DFT results

r2SCAN molecular dynamics predicts that one impact of a neutral 50 eV Ar atom on non-crystalline SiO2 with F, in reconstructed form (incident at 30° from the normal, on a line that passes 1.24 Å from O 2.6 Å below the top and 1.90 Å from Si 4.0 Å below the top, slab at 0 K) (remark: the slab is thin for this impact; one trajectory, not a mean; a learned potential made the glass) has a total kinetic energy of the atoms remaining at the end of the 193 fs trajectory of 10.36 eV, an end-of-run PE gain (after 193 fs) of 8.52 eV and an accumulated damping loss E_damp to the surrounding solid at the last time step (t = 193 fs) of 4.88 eV.
r2SCAN molecular dynamics gives one impact of a neutral 50 eV Ar atom on bare Si(111), with adatoms and rest atoms (2×2) (incident along the normal, on a line that passes 1.28 Å from Si 1.3 Å below the top and 1.35 Å from Si 1.8 Å below the top, slab at 0 K) (remark: one trajectory, not a mean) a total kinetic energy of the atoms remaining at the end of the 532 fs trajectory of 6.70 eV, an end-of-run PE gain (after 532 fs) of 18.90 eV and an accumulated damping loss E_damp to the surrounding solid at the last time step (t = 532 fs) of 24.38 eV.